Calculated properties

the gas-phase ligand exchange ScBr3 + SiF4 → ScBr2F + SiBrF3
functional: transition-state theory with Eckart tunneling on CCSD(T)//ωB97X-D3(BJ)
remark: not checked against measurements; part of the path wasn't followed, so the barrier may be higher; its basis overbinds saddles with such heavy atoms, so the barrier is probably too low
log10(k_∞/cm³ molecule⁻¹ s⁻¹) at 100 °C: -17.0
log10(k_∞/cm³ molecule⁻¹ s⁻¹) at 200 °C: -16.4
log10(k_∞/cm³ molecule⁻¹ s⁻¹) at 300 °C: -16.0
log10(k_∞/cm³ molecule⁻¹ s⁻¹) at 400 °C: -15.7

α-Al2O3(0001) (hydroxylated, bridging OH: 15.3 nm⁻²), band of the rock of CH3 bonded to Si (mixed with the antisymmetric Si-C stretch of CH3 bonded to Si; the 3rd highest in wavenumber of 3 such; 2 modes per cell) at the reacting site before the step O-SiMe3* + TiCl4 → O-TiCl3* + SiMe3Cl (earlier: SiMe3(NMe2) binds at O-H and loses NMe2 as HNMe2), 1.4 nm² surface cell
functional: r2SCAN+rVV10
remark: not checked against measurements
integrated IR absorption intensity per cell, polarised along the surface normal: 7.8 km/mol